DFT results

Experiment gives undoped KTaO3 (perovskite, Pm-3m) a band gap of 3.6 eV.
Q: What does HSE give for the N_O defect in perovskite KTaO3 (doped with 16.7% nitrogen)?
A: The theoretical widest gap near the Fermi level is 0.808 eV, the theoretical gap between filled and empty levels is 0.000 eV, the net spin moment of the cell is 1 μB and the largest spin moment on one atom is 0.613 μB.

Q: What does r²SCAN give for 3R-CaSi2(11-20) in R-3m, rhombohedral (9.5 Å thin film)?
A: The mean distance to the nearest neighbour is 2.566 Å, the distance between the film's outermost nuclei is 7.847 Å and the shortest distance between two atoms is 2.287 Å.

Task: estimate the GGA-PBEsol result for a neutral O vacancy (3-fold site) in HfZr2TiO8 in I-4 (24-atom cell, from the pure elements).
Answer: defect formation energy 5.92 eV

Task: estimate the WC result for MnCo(11-20) in P-6m2, hexagonal (3.7 Å thin film) (remark: doubtful).
Answer: work function 4.23 eV